the gas-phase dissociation GaCl2(OH) → GaCl2 + OH / B2GP-PLYP-D3(BJ)//ωB97X-D3(BJ) (remark: not checked against measurements) / bond dissociation energy at 0 K 4.24 eV
gaseous CH2FBr⁺, doublet, cation of: bromofluoromethane / ωB97X-D3(BJ) / distance from the carbon centre to a ligand hydrogen atom 1.098 Å / d(C–F) 1.309 Å / d(C–Br) 2.003 Å / bromine–carbon–fluorine angle 110 ° / bromine–carbon–hydrogen angle 102 ° / fluorine–carbon–hydrogen angle 114 °
Si–N bond cleavage in Si(NH2)3-N(CH3)2 (a cluster model of SiCN) by OH⁻ in aqueous solution, 3 added explicit waters, c(etchant) = 1 mol/L, along the associative path / ωB97M-V/C-PCM//B3LYP-D4 (remark: this method missed its lab check; ωB97M-V's Si-N barriers are far below those from measured etch rates) / Gibbs free energy of activation ΔG‡ at 25 °C for the greatest climb from the reactants or any previously reached minimum 76.0 kJ mol⁻¹ / base-10 logarithm of the per-bond Eyring rate in s⁻¹ at 25 °C and an etchant concentration of 1 mol L⁻¹ -0.5
free-standing (011) slab of polar orthorhombic (Pca21) ZrO2 with 8 cation layers, P ∥ c, 2 H2O(ads) per face, 38 Å² cell / r2SCAN+rVV10 (remark: not checked against measurements; it may have no barrier to the lower form; only metastable) / d_7,8 (cation layers numbered from the P+ surface) 1.637 Å
gaseous WH(CH3)Cp2 / ωB97X-D3(BJ) / permanent dipole moment 1.90 D
gas-phase reaction Al(EtCp) → Al + EtCp / a collision-limit estimate on ωB97M(2)//PBE0-D3(BJ) with Lindemann falloff (remark: not checked against measurements) / log10 of the upper limit to the rate constant in s⁻¹ at 300 °C in 100 Pa of N2 -18.6
corundum (Al2O3), complex formed by Si at the Al position and an O self-interstitial (Si_Al–O_i), charge +1, atom: Al with 6 O at 1.83 to 2.25 Å, 2.9 Å from the defect / DFT (r2SCAN) / net Bader charge on Al in the ground state 2.51 e / Al Bader charge variation ΔQ with respect to the perfect lattice 0.00 e
F-terminated Si(111) with one F per top-layer Si atom, etch step (*Si)3SiF + F(g) → (*Si)2SiF2 + *Si• (F• breaking the Si-Si back bond), lateral cell area of 1.15 nm² / r2SCAN+rVV10 (remark: not checked against measurements; its electronic state is in doubt) / reaction energy ΔEr from the isolated reactants to the product -3.55 eV
surface-chlorinated (-111)-oriented monoclinic HfO2 carrying 2.3 terminally bound and 6.9 bridge-bonded Cl per nm², reaction Cl* + BuSH → SBu* + HCl (BuSH = butanethiol), lateral cell area: 1.31 nm² / rev-vdW-DF2//r2SCAN+rVV10 (remark: r2SCAN+rVV10 missed its lab check on barriers; includes the strain of a crowded layer) / reaction barrier from the adsorbed state 1.67 eV / ETS relative to the separated reactants 1.19 eV
gaseous SiOF2⁺, doublet, cation of: difluorooxosilicon / ωB97X-D3(BJ) / harmonic vibrational frequency of mode 1 of 6 (ascending order) 256 cm-1 / harmonic vibrational frequency of mode 2 of 6 (ascending order) 299 cm-1 / harmonic vibrational frequency of mode 3 of 6 (ascending order) 332 cm-1 / harmonic vibrational frequency of mode 4 of 6 (ascending order) 836 cm-1 / harmonic vibrational frequency of mode 5 of 6 (ascending order) 1131 cm-1 / harmonic vibrational frequency of mode 6 of 6 (ascending order) 1192 cm-1
reaction Sc(acac)* → Sc* + acac* on Sc/Si-terminated ScSi(010) (axes c < a < b), acac: acetylacetonate / rev-vdW-DF2 (remark: this method missed its lab check; the program warned about an electronic state) / activation energy from the adsorbed reactant 2.51 eV
a single Nb adatom on Mo(110) / r2SCAN+rVV10 (remark: this method missed its lab check on metal adatoms) / E_ads (vs. isolated atom, negative = bound) -5.981 eV
an extra Cs atom in amorphous InGaZnO4, Fermi level at mid-gap / r2SCAN+rVV10 on r2SCAN geometries (remark: not checked against measurements; a learned potential made the glass) / equilibrium charge state 1 e
gas-phase dissociative electron attachment e⁻ + AsHMe → AsH⁻ + CH3 / CCSD(T)//ωB97X-D3(BJ) (remark: not checked against measurements) / thermodynamic energy threshold E_thr at 0 K 1.41 eV
amorphous Ga-Zn oxide (Ga:Zn = 1:1), Zn atom (bonded to 4 O; 1.83 Å from the defect) at an O vacancy (charge 0; the missing O was bonded to 1 Ga and 3 Zn; nearest metals Ga at 1.6 Å, Zn at 1.8 Å, Zn at 2.5 Å, Zn at 2.7 Å and Ga at 3.6 Å) / HSE06 on r2SCAN geometries (remark: such values missed their lab check; a learned potential made the glass) / C_Q (e²qQ/h) of ⁶⁷Zn 19.9 MHz
gas-phase ligand exchange Ru(CH3)Cp(CO)2 + BH3 → RuHCp(CO)2 + BH2CH3 / ωB97M-V//ωB97X-D3(BJ) (remark: not checked against measurements) / activation enthalpy ΔH‡ at 298 K for the singlet pathway from isolated reactants 74.7 kJ mol⁻¹